DFT results

Formula & System & Functional & Remark & Result \\
\hline
non-crystalline In–Ga–Zn oxide with [In]:[Ga]:[Zn] = 10:1:1 & O atom (bonded to 3 In and 1 Zn at 1.98 to 2.32 Å), defect-free, quenched sample 3 & LAK on r2SCAN geometries & such values missed their lab check; a learned potential made the glass & quadrupole coupling C_Q of ¹⁷O -2.63 MHz \\
low-density amorphous InGaZnO₄ (5.24 g/cm³) & O atom (bonded to 2 In and 1 Zn at 1.94 to 2.19 Å), defect-free, quenched sample 8 & r2SCAN with semicore states & such values missed their lab check; a learned potential made the glass & quadrupole coupling C_Q of ¹⁷O 5.28 MHz \\
amorphous In-Zn oxide (In:Zn = 1:2) & O atom (bonded to 2 In and 2 Zn; 2.95 Å from the defect) at an O vacancy holding one H (charge +1; as H on metal; the missing O was bonded to 3 In and 1 Zn; nearest metals Zn at 2.1 Å, In at 2.1 Å, In at 2.6 Å, In at 3.1 Å and In at 3.2 Å) & LAK on r2SCAN geometries & such values missed their lab check; a learned potential made the glass & quadrupole coupling C_Q of ¹⁷O 2.58 MHz \\
non-crystalline In–Ga–Zn oxide with [In]:[Ga]:[Zn] = 1:3:6 & O atom (bonded to 2 In and 2 Zn; 3.97 Å from the defect) at an O vacancy (charge 0; the missing O was bonded to 1 Ga and 3 Zn; nearest metals Zn at 1.5 Å, Ga at 1.5 Å, Zn at 2.0 Å, Zn at 2.3 Å and Zn at 3.4 Å) & LAK on r2SCAN geometries & such values missed their lab check; a learned potential made the glass & quadrupole coupling C_Q of ¹⁷O -2.22 MHz \\
non-crystalline In–Ga–Zn oxide with [In]:[Ga]:[Zn] = 3:1:1 & O atom (bonded to 4 In; 3.35 Å from the defect) at interstitial H (charge -1; as H on metal; nearest metals In at 1.9 Å, In at 2.0 Å, In at 2.7 Å, Zn at 2.9 Å and In at 3.2 Å) & HSE06 on r2SCAN geometries & such values missed their lab check; a learned potential made the glass; usually not the lowest form at this charge; includes a lasting rearrangement of the glass & quadrupole coupling C_Q of ¹⁷O 3.05 MHz \\
non-crystalline In–Ga–Zn oxide with [In]:[Ga]:[Zn] = 4:2:3 & O atom (bonded to 2 In and 2 Zn; 3.40 Å from the defect) at interstitial H (charge +1; as a hydroxyl; nearest metals Zn at 2.3 Å, Zn at 2.6 Å, Zn at 2.7 Å, In at 2.8 Å and In at 2.8 Å) & HSE06 on r2SCAN geometries & such values missed their lab check; a learned potential made the glass; the sign means little, as η is near 1 & quadrupole coupling C_Q of ¹⁷O 3.04 MHz \\
In-Ga-O in the amorphous phase (In:Ga at. ratio 1:2) & O atom (bonded to 2 In and 2 Ga; 3.68 Å from the defect) at an O vacancy (charge +2; the missing O was bonded to 2 In and 1 Ga; nearest metals Ga at 2.1 Å, In at 2.4 Å, In at 2.7 Å, Ga at 3.0 Å and Ga at 3.4 Å) & r2SCAN meta-GGA & such values missed their lab check; a learned potential made the glass & quadrupole coupling C_Q of ¹⁷O 2.56 MHz; field-gradient asymmetry η 0.17 \\
In-Ga-O in the amorphous phase (In:Ga at. ratio 1:1) & O atom (bonded to 1 In and 2 Ga; 3.74 Å from the defect) at interstitial H (charge -1; as a hydroxyl; nearest metals Ga at 2.5 Å, Ga at 2.5 Å, Ga at 2.5 Å, In at 2.5 Å and Ga at 3.1 Å) & LAK on r2SCAN geometries & such values missed their lab check; a learned potential made the glass; metals trap two of the electrons, and in HSE06 such forms are almost never as stable as charge +1; includes a lasting rearrangement of the glass & quadrupole coupling C_Q of ¹⁷O 5.59 MHz \\